Simulation summary

clean Cu<sub>2</sub>O(111), F atom (bonded to C; one of 6 alike) of intact adsorbed hexafluoroacetylacetone (enol), adsorbed at a surface density of 0.81 × 10¹⁴ per cm²; r2SCAN ΔSCF on r2SCAN+rVV10 geometries (remark: its lab check passed, but had no case like this; another termination may be more stable; the surface is metastable, as it has a lower form; includes a rearrangement of the slab; at best metastable, as a reacted form is lower; less sure, as electrons probably drifted into a level that the hole pulls down); F 1s BE (vs. E<sub>vac</sub> of the adsorbate-free surface, one-point calibration to experiment) 692.50 eV
individual B atom on the (10-10) surface of Ru; RPBE (remark: the same calculation in r2SCAN+rVV10 missed its lab check on barriers; the program warned about an electronic state; the slab's magnetism may be an artefact); hopping barrier in the direction with the second-lowest diffusion barrier 0.991 eV
gaseous TiCl4(py), name: tetrachloro(pyridine)titanium; r2SCAN-D4//ωB97X-D3(BJ) (remark: not checked against measurements); VIE 9.52 eV; adiabatic ionisation potential (AIP) 9.16 eV; AEA 2.17 eV; vertical detachment energy of the anion 2.44 eV
Si2N2O [Cmc21], B on Si's site next to P on Si's site, charge -1, spin 1/2, about C1 symmetry, nucleus: N with 3 Si at 1.71 to 1.75 Å, 3.03 Å from the atom with the most spin; r2SCAN on HSE06 geometries (remark: this charge is never the stable one); ¹⁴N nuclear quadrupole coupling constant -2.25 MHz; ∫(ρ↑ − ρ↓) dV over the atom's Voronoi cell 0.049 electrons